## CdMg2Te3 (Cc)
r2SCAN results
computed largest Eg near the Fermi energy: 2.388 eV
computed HOMO-LUMO energy gap ΔEHL: 2.388 eV

## Cu2GeS3 (copper germanium sulphide) (Imm2), substitutional Na impurity at the Cu site, 25% Na substitution
PBEsol results
N(E) within ~0.4 eV of EF: 0.137 states/eV per atom

## ZnHgSe2 (Cm)
HSE06 results
volume per atom: 26.1 Å³ per atom

## OsTe2 (osmium ditelluride) (Pnnm), (010) slab, film thickness 9.6 Å
LDA results
WF: 4.96 eV

## CoHfGe (Pnma), (001) slab, film thickness 3.6 Å
LDA results
N(E) within ~0.2 eV of EF: 0.771 states/eV per atom

## GaPd2Sc2 (Immm), neutral native Ga interstitial, 30-site supercell
r2SCAN results
largest displacement of a host atom: 2.697 Å

## RuMo (C2), (100) slab, film thickness 7.0 Å
PET-OMat-S (machine-learned potential) results
surface formation energy: 2.60 J/m2

## HfTiTe4 (P-3m1), neutral Hf vacancy, 36-atom cell
r2SCAN+D3(BJ) results
N(E) within ~0.4 eV of EF: 0.501 states/eV per atom

## Ag2H2F5 (Immm), (010) surface, 9.6 Å film
PBEsol results
surface formation energy: 0.15 J/m2

## NaAuC2 (P4/mmm)
r2SCAN results
a-axis lattice constant: 3.728 Å
length of lattice vector c: 5.201 Å

## In3La4 (R-3)
PBEsol results
computed band gap: 0.00 eV

## SrCaAg2As2 (P-3m1)
PET-OMAD-S (machine-learned potential) results
C44: 27.54 GPa
isotropic Poisson ratio (VRH): 0.263
longitudinal sound speed in the polycrystalline material: 4.010 km s⁻¹
speed of sound (shear waves, polycrystal): 2.274 km s⁻¹
Debye temperature from elastic wave velocities: 265.6 K

## Y4ZnAl3 (P4/mmm), (110) surface, 7.5 Å film
r2SCAN results
remark: doubtful
N(E) within ~0.2 eV of EF: 0.877 states/eV per atom

## La3Y5Bi4As2Te2 (Cm)
r2SCAN+D3(BJ) results
computed band gap: 0.00 eV

## AgSrBa2 (Pnma), (100) slab, film thickness 8.5 Å
HSEsol results
WF: 2.25 eV

## Hg2CdSnSe4 (I-42m)
HLE16 results
CBM effective mass: 0.38 m₀